First-principles data

1. C12H8O2S (space group C2/c, #15), 1.5 GPa: B3PW91 computed direct gap Eg,dir 4.075 eV
2. Ba3As2Sb (space group P-62m, #189), -1.2% equibiaxial strain in (10-10): GW (G0W0 from r2SCAN) computed direct gap Eg,dir 1.330 eV
3. SnGe11 (space group C222), -1.5% biaxial strain in the (010) plane: HSE06 hybrid DFT computed direct gap Eg,dir 0.516 eV
4. BaLu2PdO5 (space group P4/mbm, #127): HSE06 hybrid DFT computed direct gap Eg,dir 4.022 eV, median of the optical transition energies 9.846 eV
5. K2CaBr4 (space group I4/mmm), on the lattice of Rb2CaBr4: LDA+SOC computed direct gap Eg,dir 3.524 eV
6. Ba3ZnP2O (space group P4/mmm): MS-B86bl computed direct gap Eg,dir 0.994 eV
7. Al5GaN5As (space group P1): r2SCAN+D4+SOC computed direct gap Eg,dir 1.528 eV
8. ordered Cd0.5Zn0.5Te (space group Pna21, #33), -3.6% strain along [001], no Poisson relaxation: HSE06 hybrid DFT computed direct gap Eg,dir 1.998 eV
9. K3Na2Br5 (space group I4/mmm), on the lattice of K3In2Br5: DFT (PBEsol) computed direct gap Eg,dir 3.824 eV
10. HfGeO4 (space group Cmmm, #65): r2SCAN meta-GGA computed direct gap Eg,dir 2.260 eV
11. ordered Ga0.5Al0.5P0.5As0.5 (space group P3m1, #156), -1.5% equibiaxial strain in (0001): HSE06 hybrid DFT computed direct gap Eg,dir 2.180 eV, mh* (harmonic average over directions) 0.246 m_e
12. C2H12Ga2N2 (space group P21/c, #14), 1 GPa: rVV10 computed direct gap Eg,dir 4.552 eV
13. KTlO (space group C2/m, #12), uniaxial strain ε = -1.2% along [010]: TASK computed direct gap Eg,dir 3.214 eV
14. C2H8ClN5O (space group P-1, #2): optB86b-vdW computed direct gap Eg,dir 4.434 eV
15. Sn3PbO8 (space group Pm, #6), +2% biaxial (001) strain at constant perpendicular cell length: CAM-B3LYP computed direct gap Eg,dir 4.609 eV, median of the optical transition energies 12.07 eV
16. Ga3BN3P (space group Cm, #8), 3 GPa: HSE06 hybrid DFT (remark: doubtful) computed direct gap Eg,dir 0.633 eV
17. ordered NaO4I0.5Br0.5 (space group I-4m2, #119): DD-r2SCANH computed direct gap Eg,dir 6.658 eV
18. SrGa2As2 (space group P63/mmc, #194): HSE06 hybrid DFT computed direct gap Eg,dir 0.369 eV
19. Ag2CdSnS4 (space group Ama2, #40): GW (G0W0 from HSE06) computed direct gap Eg,dir 1.175 eV
20. WMoO6 (space group R3m), -1.5% biaxial strain in the (0001) plane, other dimensions held: r2SCAN0 computed direct gap Eg,dir 4.246 eV
21. C4O2S4 (space group P21/c): HISS computed direct gap Eg,dir 3.945 eV, mh* (harmonic average over directions) 3.984 m_e
22. CB4Cl6O (space group R3m, #160): MN12-SX computed direct gap Eg,dir 5.545 eV
23. Mo3SSe5 (space group Cm, #8), +1.5% biaxial (001) strain at constant perpendicular cell length: rev-vdW-DF2 computed direct gap Eg,dir 1.405 eV
24. C12H9NOS2 (space group P21/c), at 1 GPa: r2SCAN+D3(BJ) (remark: doubtful: the cell isn't fully relaxed) computed direct gap Eg,dir 2.724 eV